Compound	Symmetry	Case	Method	Result
SnSe2	Fd-3m	(001) surface, 8.3 Å film	r²SCAN	ionization energy 5.91 eV
(11$\bar{2}$0) Al$_3$NPAs surface	P3m1, trigonal	3.7 Å film	r²SCAN	electron affinity 3.67 eV